diamond cubic Si [Fd-3m], interstitial Re, charge 0, spin 1/2, about D2 symmetry, nucleus: Si with 4 Si at 2.35 to 2.36 Å, 4.5 Å from the atom with the most spin, mean of 4 alike, the lower in isotropic coupling's size of 2 such | DD-PBE0 on HSE06 geometries (remark: sensitive to the k-mesh; the isotropic part lacks core polarization) | ²⁹Si isotropic hf coupling (A<sub>xx</sub> + A<sub>yy</sub> + A<sub>zz</sub>)/3: -11.2 MHz | axial component b of the ²⁹Si hyperfine tensor (A∥ = a + 2b): -0.46 MHz
4H-SiC [P63mc], P on Si's site next to a vacancy of C, 4H polytype, charge 0, spin 1/2, on the quasi-cubic site of C and the quasi-cubic site of Si, about Cs symmetry, nucleus: Si with 4 C at 1.88 to 1.89 Å, 3.06 Å from the atom with the most spin, mean of 2 alike | PBEsol on HSE06 geometries (remark: the isotropic part lacks core polarization) | ²⁹Si isotropic hf coupling (A<sub>xx</sub> + A<sub>yy</sub> + A<sub>zz</sub>)/3: -31.4 MHz | axial component b of the ²⁹Si hyperfine tensor (A∥ = a + 2b): -2.12 MHz